Simulation summary

With r2SCAN-D4//ωB97X-D3(BJ), we obtain for gaseous BCl2(OMe) (name: dichloro(methoxy)borane) (remark: not checked against measurements; the ion is at best metastable) an EA_adiab of -0.11 eV and a VDE (anion) of 1.72 eV. With r2SCAN-D4//ωB97X-D3(BJ), we obtain for gaseous CF3C≡CH (name: 3,3,3-trifluoropropyne) (remark: this method's mean absolute error is over its lab check's limit; the ion is at best metastable) an EA_adiab of 0.10 eV. With B2GP-PLYP-D3(BJ)//ωB97X-D3(BJ), we obtain for gaseous C2F3 (name: trifluorovinyl radical) an EA_adiab of 2.32 eV. With ωB97M-V//ωB97X-D3(BJ), we obtain for gaseous TaCl3(NSi2H6) (name: trichloro(disilylamido)tantalum) (remark: not checked against measurements) an adiabatic EA with rearrangement of the anion of 2.02 eV. With r2SCAN-D4//ωB97X-D3(BJ), we obtain for gaseous ZnMe(CH2SiMe3) (name: methyl(trimethylsilylmethyl)zinc) (remark: not checked against measurements; more diffuse functions might bind the anion more; the ion is at best metastable) an EA_adiab of -0.24 eV and a VDE (anion) of 0.29 eV. With PBE0-D3(BJ)//ωB97X-D3(BJ), we obtain for gaseous HfF (name: hafnium monofluoride) (remark: not checked against measurements; more diffuse functions might bind the anion more; the ion is at best metastable) an EA_adiab of 0.22 eV. Calculations on gaseous Si(CH2tBu)Cl3 (name: trichloro(neopentyl)silane) with ωB97M-V//ωB97X-D3(BJ) yield an EA_adiab of 0.28 eV. Calculations on gaseous CrCl (name: chromium monochloride) with ωB97M-V//ωB97X-D3(BJ) (remark: not checked against measurements; a ground state's spin is unsure) yield an EA_adiab of 1.04 eV and a VDE (anion) of 1.22 eV. With ωB97M-V//ωB97X-D3(BJ), we obtain for gaseous Si(iPr)3 (name: triisopropylsilicon) an EA_adiab of 1.15 eV. Calculations on gaseous IrI4 (name: iridium tetraiodide) with r2SCAN-D4//ωB97X-D3(BJ) (remark: not checked against measurements; a ground state's spin is unsure) yield an EA_adiab of 3.69 eV. Calculations on gaseous MeSO3H (name: methanesulfonic acid) with r2SCAN-D4//ωB97X-D3(BJ) (remark: not checked against measurements) yield an EA_ad (anion is a loosely bound fragment complex) of 0.16 eV and a VDE of the anionic complex of weakly interacting fragments of 3.56 eV. With ωB97M-V//ωB97X-D3(BJ), we obtain for gaseous Ti(NHMe)3 (name: tris(methylamido)titanium) (remark: not checked against measurements; the ion is at best metastable; a ground state's spin is unsure) an EA_adiab of -0.14 eV. Calculations on gaseous Ti(vinyl)Cl2 (name: dichloro(vinyl)titanium) with ωB97M-V//ωB97X-D3(BJ) (remark: not checked against measurements) yield an adiabatic EA with rearrangement of the anion of 1.62 eV. Calculations on gaseous HfCl(NEt2) (name: chloro(diethylamido)hafnium) with ωB97M-V//ωB97X-D3(BJ) (remark: not checked against measurements; the spin-orbit correction may lower a closed shell slightly too much) yield an EA_adiab of 0.50 eV. Calculations on gaseous Rh(py) (name: (pyridine)rhodium) with ωB97M-V//ωB97X-D3(BJ) (remark: not checked against measurements) yield an adiabatic EA with rearrangement of the anion of 0.46 eV. With ωB97M-V//ωB97X-D3(BJ), we obtain for gaseous HfCl2(acac) (name: (acetylacetonato)dichlorohafnium) (remark: not checked against measurements; a ground state's spin is unsure) an EA_adiab of 0.77 eV.